{"formula": "CuHgPo2", "sg": "R-3m", "xc": "the relaxation of a second structure type (r2SCAN+rVV10)", "uncorrected DFT energy gap of the chalcopyrite-type structure [eV]": 0.00}